amorphous InGaZnO4 of low density (5.53 g/cm³), Zn atom (bonded to 4 O; 3.42 Å from the defect) at an O vacancy (charge 0; the missing O was bonded to 1 In, 2 Ga and 1 Zn; nearest metals Ga at 1.7 Å, Zn at 1.8 Å, In at 2.4 Å, Ga at 2.5 Å and Ga at 3.4 Å) / DFT (r2SCAN) (remark: such values missed their lab check; a learned potential made the glass) / ⁶⁷Zn quadrupole coupling constant (C_Q): 29.5 MHz / EFG asymmetry parameter η: 0.67